Simulation summary

## low-density a-InGaZnO4 model with ρ = 5.24 g·cm⁻³, O atom (bonded to 2 In and 1 Ga at 1.83 to 2.15 Å), defect-free quenched configuration #1
HSE06 on r2SCAN geometries results
remark: such values missed their lab check; a learned potential made the glass
electric quadrupole coupling constant C_Q of the O-17 nucleus: 5.34 MHz